DFT results

Mo3Rh2Pt in #123 (lattice fixed to that of V3Rh2Pt) was studied in OFR2, where its density of states within about 0.2 eV of the Fermi level equals 0.638 states/eV per atom.

Within BEEF-vdW, Ti2Pt in #139 is found to have a formation energy of -0.67 eV/atom.